DFT results

## orthorhombic CoNiAu2Sn8 (Cmmm)
N12 results
density of states within about 0.4 eV of the Fermi level: 0.491 states/eV per atom

## triclinic C20H20AsF6O4S12 (P-1), at a pressure of 3 GPa
rVV10 results
density of states within about 0.4 eV of the Fermi level: 0.066 states/eV per atom

## Mg2Cu3Si-type Mn2Co3Ge
PBEsol+SOC results
density of states within about 0.4 eV of the Fermi level: 1.064 states/eV per atom
largest spin moment on one atom: 3.487 μB
largest orbital moment on one atom, in size: 0.074 μB

## tetragonal Ti2Ir2CoCuAl2 (P-4m2), UUD spin structure
r2SCAN results
density of states within about 0.4 eV of the Fermi level: 0.488 states/eV per atom
spin polarisation near the Fermi level: 9.85 %
largest spin moment on one atom: 1.478 μB
energy relative to the parallel start: 33.30 meV per Co atom

## Co6Al5Si (Cmmm)
BLYP results
density of states within about 0.4 eV of the Fermi level: 0.516 states/eV per atom
spin polarisation near the Fermi level: 23.34 %
largest spin moment on one atom: 0.271 μB

## monoclinic AlTeS (P21/c), in the InTeS lattice
r2SCAN results
density of states within about 0.4 eV of the Fermi level: 0.186 states/eV per atom

## rhombohedral Mo2CoPtAl8 (R3), under biaxial strain of -4.5% in the (10-10) plane
PBEsol results
density of states within about 0.4 eV of the Fermi level: 0.390 states/eV per atom
energy relative to the unstrained cell: 55.92 meV/atom
mean in-plane stress, positive in tension: -13.39 GPa

## hexagonal Ag9InSn2 (P-6m2), under biaxial strain of +3% in the (0001) plane
WC results
density of states within about 0.4 eV of the Fermi level: 0.321 states/eV per atom